ilmenite-type MnNiO3, uniaxially strained by +1.5% along [1-100]; DFT-PBE (remark: not the ground state); strain averaged over the two transverse directions: -0.475 %
calcite-type SrCO3 (space group R-3c), uniaxially strained by +3% along [1-100]; DFT (r2SCAN); strain averaged over the two transverse directions: -1.322 %
2H-WSe2, uniaxially strained by -3% along [0001]; PBE+D3(BJ); strain averaged over the two transverse directions: 0.221 %
MgZn3S3Se (space group R3m), +1.5% uniaxial strain along [1-100]; DFT-PBEsol; strain averaged over the two transverse directions: -0.456 %
1T-HfS2 (space group P-3m1), +1% uniaxial strain along [11-20]; PBE+D3(BJ); strain averaged over the two transverse directions: -0.173 %
ordered Sn0.25Ge0.75 (space group R3m), uniaxially strained by -1% along [0001]; DFT-PBEsol; strain averaged over the two transverse directions: 0.202 %
soda niter (NaNO3), uniaxially strained by -0.5% along [11-20]; DFT (r2SCAN); strain averaged over the two transverse directions: 0.192 %
SnGe3Si2N8 (space group Pm), uniaxially strained by +1.5% along [100]; DFT-PBE; strain averaged over the two transverse directions: -0.323 %
ordered Ga0.2Al0.8As (space group R3m), uniaxially strained by +1.2% along [0001]; DFT-PBEsol; strain averaged over the two transverse directions: -0.242 %
La2PbSnO6 (space group R-3), -1.2% uniaxial strain along [11-20]; DFT-PBE; strain averaged over the two transverse directions: 0.410 %
Hf4CN2 (space group I-4m2), uniaxially strained by -1.5% along [110]; DFT-PBE; strain averaged over the two transverse directions: 0.462 %
W2SeTe3 (space group P3m1), -3% uniaxial strain along [1-100]; rev-vdW-DF2; strain averaged over the two transverse directions: 0.580 %
intermetallic RuNiAl2 (space group P4mm), uniaxially strained by +1% along [001]; DFT-PBE; strain averaged over the two transverse directions: -0.284 %
InAlO3 (indium aluminum oxide) (space group R32), uniaxially strained by +1.5% along [0001]; DFT-PBEsol; strain averaged over the two transverse directions: -0.342 %
Hf2TiSe6 (space group R-3), +1.2% uniaxial strain along [11-20]; PBE+D3(BJ); strain averaged over the two transverse directions: -0.236 %
ordered ZnS0.5Se0.5 (space group P-4m2), uniaxially strained by +1.2% along [001]; DFT-PBE; strain averaged over the two transverse directions: -0.407 %
intermetallic Ca2Cu (space group Pnma), uniaxially strained by +2.4% along [100]; DFT-PBEsol (remark: doubtful); strain averaged over the two transverse directions: -0.486 %
ordered Mo0.5W0.5Se2 (space group P-3m1), uniaxially strained by +1.2% along [11-20]; PBE+D3(BJ); strain averaged over the two transverse directions: -0.213 %
Zr2AgCuSi4 (space group P-4m2), -0.5% uniaxial strain along [110]; DFT-PBEsol; strain averaged over the two transverse directions: 0.123 %
Ni2Zn2SbAs (space group P4mm), -1.5% uniaxial strain along [001]; DFT-PBEsol; strain averaged over the two transverse directions: 0.488 %
GeSi2 (space group P3m1), uniaxially strained by -3% along [0001]; DFT-PBEsol; strain averaged over the two transverse directions: 0.571 %
ordered In0.5Al0.5N (space group P3m1), uniaxially strained by +1.5% along [0001]; DFT-PBEsol; strain averaged over the two transverse directions: -0.367 %
α-Y, uniaxially strained by -0.75% along [11-20]; DFT (r2SCAN); strain averaged over the two transverse directions: 0.191 %
ordered Sn1.5Ge0.5C (space group I-4m2), uniaxially strained by +2% along [110]; DFT-PBEsol; strain averaged over the two transverse directions: -0.643 %